* Li3NbO4 (lithium orthoniobate) in I-43m, No. 217: HSE06 hybrid DFT calculated least direct gap 5.65 eV, calculated band gap with spin-orbit coupling 5.64 eV, density 4.00 g/cm³, energy above competing phases -31 meV/atom
* stannite-type copper magnesium tin sulfide, temperature: 300, grain: 20: Boltzmann equation in PET-MAD, on a structure that the potential relaxed and DFT didn't mean lattice thermal conductivity in grains of 20 nm at 300 K by the Boltzmann equation in a learned potential 1.22 W/(m K)
* BaPrBi in I4/mmm, No. 139: r²SCAN, with independent particles film's extinction coefficient k at 365 nm 1.92, film's refractive index n at 365 nm 2.50
* Au2MnAl in Fm-3m, (211) surface: r2SCAN meta-GGA surface energy 1.11 J/m2
* K2TeS2 in Cmc2_1, No. 36: r²SCAN+rVV10 energy of formation -0.98 eV/atom
* HfTi4N in C2/c, No. 15, (10-1)-oriented surface: DFT (PBEsol) surface energy 2.43 J/m2
* BiCuP2Se6 in P-31c, No. 163, (0001)-oriented surface: r²SCAN+rVV10 ionization energy 5.25 eV
* Y3AlO6 in Cmc21: r2SCAN meta-GGA net moment 0.00 μB/atom
* Y3Pd2 in R-3, No. 148: DFT (PBEsol) resistivity at 300 K of a square wire 8 nm wide 207.9 μΩ cm
* SrCu2O2 in I4_1/amd, No. 141: r²SCANh energy of formation -1.55 eV/atom
* Sr6BiO8 in Fm-3m: r2SCAN meta-GGA energy of formation -2.62 eV/atom
* Dy4Ni2Hg5 in P2/m, No. 10: r²SCAN+rVV10 (remark: 4f moments left out) net moment 0.00 μB/atom
* UB12 (uranium dodecaboride) in Fm-3m, No. 225: r2SCAN meta-GGA largest atomic moment 0.92 μB, magnetisation 0.00 T, size of the spin polarisation at Fermi level 0.00 %, lead of parallel spins over the best other order -18 meV per magnetic atom
* LaHf3N4 in P6_3/mmc, No. 194: r2SCAN meta-GGA bulk modulus 216 GPa
* Zr3W3N in Fd-3m, No. 227: r2SCAN meta-GGA root-mean-square Fermi velocity 2.31 10⁵ m/s, plasma frequency along a 2.32 eV, plasma frequency along b 2.32 eV, plasma frequency along c 2.32 eV
* Mg2SnGeP4 in I-4, No. 82: a calculation of effective masses (r²SCAN on HSE06's structure, without spin-orbit coupling) density-of-states mass of the electrons 1.54 mₑ, density-of-states mass of the holes 0.73 mₑ, mean hole mass 0.62 mₑ, electrons' least distance to the next band, among the states near their edge 0.08 eV, electron mass in the lightest direction 0.46 mₑ, electron mass in the heaviest direction 0.65 mₑ
* LaMo5O8 in P2_1/c, No. 14: r2SCAN meta-GGA shear modulus 97 GPa, Young's modulus 251 GPa
* KAlSb4 in Pnma, No. 62: r2SCAN meta-GGA lattice thermal conductivity along a at 300 K by the Boltzmann equation in r2SCAN 0.66 W/(m K), lattice thermal conductivity along b at 300 K by the Boltzmann equation in r2SCAN 2.91 W/(m K), lattice thermal conductivity along c at 300 K by the Boltzmann equation in r2SCAN 0.69 W/(m K), free path beyond which half of the heat is carried at 300 K by the Boltzmann equation in r2SCAN 14.6 nm, mean lattice thermal conductivity with one isotope of each element at 300 K by the Boltzmann equation in r2SCAN 1.43 W/(m K), share of the heat-carrying phonons' scattering that is by four-phonon collisions at 300 K by the Boltzmann equation in r2SCAN 14.7 %
* Hf2Te in C2/m, No. 12: r2SCAN meta-GGA net moment 0.00 μB/atom
* LaTa2SbO9 in Cmcm, No. 63: the Bethe-Salpeter equation for an X-ray absorption spectrum (on r²SCAN's bands) (remark: at one of O's 4 sites) cross-section at the first peak of the O K edge by the Bethe-Salpeter equation 1.61 Mb
* NaCrF4 in P21/c: r²SCAN+U density 3.37 g/cm³, energy above competing phases -8 meV/atom
* Ca2LaRuO6 in Pc, No. 7: r2SCAN meta-GGA density 5.23 g/cm³, energy above competing phases -20 meV/atom, cohesive energy 5.86 eV/atom
* WNiB2 in Amm2, No. 38: r²SCAN with the coupling to phonons Sommerfeld coefficient γ in r2SCAN 6.78 mJ/(mol K²)
* NiIrP in F-43m, No. 216, (100)-oriented surface, spin-paired calculation: r2SCAN meta-GGA work function 5.17 eV
* Ga3PSe3 in Pmn21: r2SCAN meta-GGA net moment 0.00 μB/atom
* MgHfN2 in I4_1/amd, No. 141: r²SCAN, without spin-orbit coupling, at 300 K density-of-states mass of the electrons 0.38 mₑ, density-of-states mass of the holes 1.37 mₑ
* La2SnO5 in P21/c: r2SCAN meta-GGA net moment 0.00 μB/atom
* Ti4BN2 in Cmcm, No. 63: r2SCAN meta-GGA product of λ and the phonons' mean square energy in r2SCAN 605 meV², logarithmic mean energy of the phonons that couple in r2SCAN 35.3 meV, depairing current density without defects 0.00 MA/cm²
* NiAs-type beryllium telluride: r2SCAN meta-GGA density 5.84 g/cm³, energy above competing phases 561 meV/atom, states at Fermi level 0.11 per eV per atom; vs observed: BeTe (F-43m): density 5.09 g/cm³
* Pd5In3 in Pbam, (031) surface: r2SCAN meta-GGA surface energy 1.21 J/m2
* SrCaP2 in P-62m, (11-21) surface: r2SCAN meta-GGA (remark: may be polar) surface energy 0.90 J/m2
* HgZnTe2 in P-4m2, No. 115: r²SCAN+rVV10 net moment 0.00 μB/atom